{"formula": "polar orthorhombic (Pca21) HfO2 with Nd on 6.25% of the cation sites and compensating vacancies on 1.56% of the O sites", "case": "(001) film at -2% biaxial strain, one quasi-random Hf30Nd2O63 cell, uniform polarization reversal through the tetragonal structure", "xc": "HSE06 on r2SCAN+rVV10 geometries", "remark": "not checked against measurements; the tetragonal structure is distorted", "transition-state energy for polarization switching, relative to the initial polar state [meV per formula unit]": 65.3}
{"formula": "wurtzite-structure ZnO with 25% of its cation sites occupied by Be", "case": "(0001) epitaxial film, +3% biaxial strain, alloy modeled by one Zn₃₆Be₁₂O₄₈ SQS, polarization reversal of 48 formula units along the lowest path found without constraints", "xc": "LDA", "remark": "not checked against measurements", "transition-state energy for polarization switching, relative to the initial polar state [meV per formula unit]": 48.3}
{"formula": "Se-substituted polar orthorhombic Hf₀.₅Zr₀.₅O₂ (Pca2_1) with Se on 6.25% of the anion sites", "case": "all stresses relaxed to zero, one SQS model Hf₁₆Zr₁₆O₆₀Se₄, homogeneous (not domain-wall) switching with polar and spacer layers swapped", "xc": "r2SCAN", "remark": "not checked against measurements", "transition-state energy for polarization switching, relative to the initial polar state [meV per formula unit]": 88.9, "energy of the polarization-reversed state with respect to the starting state, for a fixed dopant arrangement [meV per formula unit]": 71.5, "half the switched polarization along c [μC/cm²]": 49.4}
{"formula": "N,F-codoped polar orthorhombic Hf₀.₅Zr₀.₅O₂ (Pca2_1) with N on 3.12% and F on 3.12% of the anion sites", "case": "σ = 0, Hf₁₆Zr₁₆O₆₀N₂F₂ SQS (one configuration), homogeneous P reversal through Pbcm, O anions traversing the metal planes", "xc": "LDA", "remark": "not checked against measurements", "transition-state energy for polarization switching, relative to the initial polar state [meV per formula unit]": 148.9, "energy of the polarization-reversed state with respect to the starting state, for a fixed dopant arrangement [meV per formula unit]": 10.8, "half the switched polarization along c [μC/cm²]": 66.0}
{"formula": "wurtzite ZnO with Na on 4.17% of the cation sites and compensating vacancies on 2.08% of the O sites", "case": "stress-free, one quasi-random Zn46Na2O47 cell, uniform polarization reversal through the layered hexagonal structure", "xc": "HSE06 on r2SCAN+rVV10 geometries", "remark": "not checked against measurements", "transition-state energy for polarization switching, relative to the initial polar state [meV per formula unit]": 107.7}
{"formula": "polar orthorhombic HfO₂ (space group 29) with cation-site Eu at 12.5% and compensating O vacancies on 3.12% of the O sublattice", "case": "all stresses relaxed to zero, one SQS model Hf₂₈Eu₄O₆₂, homogeneous (not domain-wall) switching with polar and spacer layers swapped", "xc": "r2SCAN+rVV10", "remark": "not checked against measurements", "transition-state energy for polarization switching, relative to the initial polar state [meV per formula unit]": 51.0, "energy of the polarization-reversed state with respect to the starting state, for a fixed dopant arrangement [meV per formula unit]": 46.2, "half the switched polarization along c [μC/cm²]": 42.6}
{"formula": "polar orthorhombic HfO₂ (space group 29) with cation-site Be at 3.12% and compensating O vacancies on 1.56% of the O sublattice", "case": "uniform switching through the tetragonal structure, (111) film, ε_biax = -2%, one quasirandom Hf₃₁BeO₆₃ cell", "xc": "PBEsol", "remark": "not checked against measurements; the tetragonal structure is distorted", "transition-state energy for polarization switching, relative to the initial polar state [meV per formula unit]": 47.5, "energy of the polarization-reversed state with respect to the starting state, for a fixed dopant arrangement [meV per formula unit]": -3.5, "half the switched polarization along c [μC/cm²]": 53.9}
{"formula": "wurtzite Al₀.₆₇Sc₀.₃₃N with 2.08% Hf on the cation sublattice and 2.08% C on the anion sublattice", "case": "σ = 0, Al₃₁Sc₁₆HfCN₄₇ SQS (one configuration), homogeneous P reversal, wurtzite → h-BN-like → inverted wurtzite", "xc": "r2SCAN+rVV10", "remark": "not checked against measurements", "transition-state energy for polarization switching, relative to the initial polar state [meV per formula unit]": 79.4, "energy of the polarization-reversed state with respect to the starting state, for a fixed dopant arrangement [meV per formula unit]": 8.3, "half the switched polarization along c [μC/cm²]": 104.9}
{"formula": "Hf₀.₅Zr₀.₅O₂:(La,H) in the polar Pca2₁ phase, 3.12% cation-site La and 1.56% anion-site H", "case": "all stresses relaxed to zero, one SQS model Zr₁₆Hf₁₅LaO₆₃H, homogeneous (not domain-wall) switching with polar and spacer layers swapped", "xc": "r2SCAN", "remark": "not checked against measurements; another path to the same state is lower", "transition-state energy for polarization switching, relative to the initial polar state [meV per formula unit]": 67.5}
{"formula": "ZrO₂:(Sc,H) in the polar Pca2₁ phase, 3.12% cation-site Sc and 1.56% anion-site H", "case": "σ = 0, Zr₃₁ScO₆₃H SQS (one configuration), homogeneous P reversal through Pbcm, O anions traversing the metal planes", "xc": "r2SCAN+rVV10", "remark": "not checked against measurements", "transition-state energy for polarization switching, relative to the initial polar state [meV per formula unit]": 126.1, "energy of the polarization-reversed state with respect to the starting state, for a fixed dopant arrangement [meV per formula unit]": 0.0, "half the switched polarization along c [μC/cm²]": 65.9}
{"formula": "GaN (wurtzite), Zn content 8.33% and Sn content 8.33% of cation sites", "case": "zero stress, single Ga₄₀Zn₄Sn₄N₄₈ SQS, lowest-energy unconstrained switching path found, 48 f.u. reversed", "xc": "HSE06 on r2SCAN+rVV10 geometries", "remark": "not checked against measurements", "transition-state energy for polarization switching, relative to the initial polar state [meV per formula unit]": 104.9}
{"formula": "polar orthorhombic (Pca21) Hf0.5Zr0.5O2 with Sn on 6.25% of the cation sites", "case": "(001) film at 0% biaxial strain, one quasi-random Hf15Zr15Sn2O64 cell, lowest unconstrained path found for polarization reversal in 32 formula units", "xc": "r2SCAN+rVV10", "remark": "not checked against measurements", "transition-state energy for polarization switching, relative to the initial polar state [meV per formula unit]": 36.5}
{"formula": "Pca2₁ HfO₂ with Sc on 6.25% and Mo on 3.12% of the cation sites", "case": "σ = 0, Hf₂₉Sc₂MoO₆₄ SQS (one configuration), homogeneous P reversal through Pbcm, O anions traversing the metal planes", "xc": "LDA", "remark": "not checked against measurements", "transition-state energy for polarization switching, relative to the initial polar state [meV per formula unit]": 158.5, "energy of the polarization-reversed state with respect to the starting state, for a fixed dopant arrangement [meV per formula unit]": 1.4, "half the switched polarization along c [μC/cm²]": 67.7}
{"formula": "AlN (wurtzite), Sr content 4.17% and Zr content 4.17% of cation sites", "case": "zero stress, single Al₄₄Sr₂Zr₂N₄₈ SQS, lowest-energy unconstrained switching path found, 48 f.u. reversed", "xc": "PBEsol", "remark": "not checked against measurements", "transition-state energy for polarization switching, relative to the initial polar state [meV per formula unit]": 75.5}
{"formula": "Pca2₁ ZrO₂ with Ca on 6.25% and Mo on 6.25% of the cation sites", "case": "σ = 0, Zr₂₈Ca₂Mo₂O₆₄ SQS (one configuration), homogeneous P reversal through Pbcm, O anions traversing the metal planes", "xc": "r2SCAN+rVV10", "remark": "not checked against measurements", "transition-state energy for polarization switching, relative to the initial polar state [meV per formula unit]": 113.3, "energy of the polarization-reversed state with respect to the starting state, for a fixed dopant arrangement [meV per formula unit]": 2.2, "half the switched polarization along c [μC/cm²]": 67.4}
{"formula": "AlN (wurtzite), Sr content 12.5% and Hf content 12.5% of cation sites", "case": "zero stress, single Al₃₆Sr₆Hf₆N₄₈ SQS, lowest-energy unconstrained switching path found, 48 f.u. reversed", "xc": "LDA", "remark": "not checked against measurements", "transition-state energy for polarization switching, relative to the initial polar state [meV per formula unit]": 51.2}
{"formula": "Pca2₁ HfO₂ with Sr on 3.12% and Ta on 6.25% of the cation sites", "case": "σ = 0, Hf₂₉Ta₂SrO₆₄ SQS (one configuration), homogeneous P reversal through Pbcm, O anions traversing the metal planes", "xc": "PBEsol", "remark": "not checked against measurements", "transition-state energy for polarization switching, relative to the initial polar state [meV per formula unit]": 157.6, "energy of the polarization-reversed state with respect to the starting state, for a fixed dopant arrangement [meV per formula unit]": -0.2, "half the switched polarization along c [μC/cm²]": 67.6}
{"formula": "Pca2₁ HfO₂ with Mg on 3.12% and W on 3.12% of the cation sites", "case": "σ = 0, Hf₃₀MgWO₆₄ SQS (one configuration), homogeneous P reversal through Pbcm, O anions traversing the metal planes", "xc": "r2SCAN", "remark": "not checked against measurements", "transition-state energy for polarization switching, relative to the initial polar state [meV per formula unit]": 176.7, "energy of the polarization-reversed state with respect to the starting state, for a fixed dopant arrangement [meV per formula unit]": -1.2, "half the switched polarization along c [μC/cm²]": 70.7}
{"formula": "polar orthorhombic (Pca21) HfO2 with Er on 6.25% of the cation sites and compensating vacancies on 1.56% of the O sites", "case": "(001) film at +2% biaxial strain, one quasi-random Hf30Er2O63 cell, uniform polarization reversal with the polar and spacer layers swapping roles", "xc": "HSE06 on r2SCAN+rVV10 geometries", "remark": "not checked against measurements; the path passes a structure below both polar states; probably an upper bound; may be too low, as this method's own top may lie elsewhere", "transition-state energy for polarization switching, relative to the initial polar state [meV per formula unit]": 10.3}
{"formula": "ZrO₂:(Y,Cl) in the polar Pca2₁ phase, 3.12% cation-site Y and 1.56% anion-site Cl", "case": "no applied stress, one quasirandom Zr₃₁YO₆₃Cl supercell, single-domain homogeneous reversal by way of the T phase (P4_2/nmc)", "xc": "PBEsol", "remark": "not checked against measurements", "transition-state energy for polarization switching, relative to the initial polar state [meV per formula unit]": 47.5, "energy of the polarization-reversed state with respect to the starting state, for a fixed dopant arrangement [meV per formula unit]": 5.4, "half the switched polarization along c [μC/cm²]": 53.2}
{"formula": "polar o-HfO₂ with 12.5% of the cations replaced by Ti", "case": "(111) epitaxial film, +2% biaxial strain, alloy modeled by one Hf₂₈Ti₄O₆₄ SQS, polarization reversal of 32 formula units along the lowest path found without constraints", "xc": "r2SCAN+rVV10", "remark": "not checked against measurements; the saddle is unconfirmed", "transition-state energy for polarization switching, relative to the initial polar state [meV per formula unit]": 23.8}
{"formula": "AlN (wurtzite), Be content 4.17% and Ge content 4.17% of cation sites", "case": "σ = 0, Al₄₄Be₂Ge₂N₄₈ SQS (one configuration), homogeneous P reversal, wurtzite → h-BN-like → inverted wurtzite", "xc": "PBEsol", "remark": "not checked against measurements", "transition-state energy for polarization switching, relative to the initial polar state [meV per formula unit]": 214.0, "energy of the polarization-reversed state with respect to the starting state, for a fixed dopant arrangement [meV per formula unit]": 0.3, "half the switched polarization along c [μC/cm²]": 135.1}
{"formula": "polar orthorhombic HfO₂ (No. 29) with La on 12.5% of cation sites, filling adjacent cation planes perpendicular to the b axis one after another, and compensating vacancies on 3.12% of O sites", "case": "zero stress, Hf₂₈La₄O₆₂ supercell, homogeneous switching via Pbcm with O atoms crossing the cation planes", "xc": "HSE06 on r2SCAN+rVV10 geometries", "remark": "not checked against measurements; includes an atom's hop to another site", "transition-state energy for polarization switching, relative to the initial polar state [meV per formula unit]": 157.2}
{"formula": "GaN (wurtzite), Zn content 16.7% and Si content 16.7% of cation sites", "case": "(0001) epitaxial film, +2% biaxial strain, alloy modeled by one Ga₃₂Zn₈Si₈N₄₈ SQS, polarization reversal of 48 formula units along the lowest path found without constraints", "xc": "r2SCAN+rVV10", "remark": "not checked against measurements", "transition-state energy for polarization switching, relative to the initial polar state [meV per formula unit]": 99.3}